DFT results

vdW-DF-cx run on Cs1 Nb1 Se3 (No. 221) finished: incompressibility = 68 GPa
B3LYP run on S1 Sb2 Se1 Te1 (No. 160), +0.75% biaxial strain in the (0001) plane (remark: doubtful: the step to a band edge, which was taken from another method's bands, may not hold here) finished: calculated band-gap energy = 0.99 eV
DFT-PBEsol run on Bi1 Mn2 O6 Sc1 (No. 146), +3.6% uniaxial strain along [0001], other dimensions held finished: net spin moment = 0.80 μ_B/atom
rev-vdW-DF2 run on ordered WSe0.5Te1.5 (No. 156), -0.8% biaxial strain in the (0001) plane finished: length of lattice vector a = 3.458 Å, unit-cell parameter c = 13.92 Å, mass per unit volume = 9.559 g/cm³, average nearest-neighbor distance ⟨dNN⟩ = 2.677 Å, shortest Se nearest-neighbour distance = 2.567 Å, longest Se–neighbour distance in the first coordination sphere = 2.567 Å